Computed values

Compound & Space group & System & Functional & Workfunction [eV] \\
\hline
TaSn & - & (001)-oriented slab, approx. thickness 11 Å, Pb instead of the outermost Sn & LDA & 4.36 \\
LaRhSn$_2$(100) surface & #63 & 9.0-Å-thick slab & GGA-PBEsol & 3.81 \\
Ti$_2$MoAl & - & (110)-oriented slab, approx. thickness 14 Å, Nb instead of the outermost Ti & mBEEF & 4.87 \\
ErAgTe$_2$(100) surface & #113 & 3.5-Å-thick slab & PBEsol+U+SOC & 4.98 \\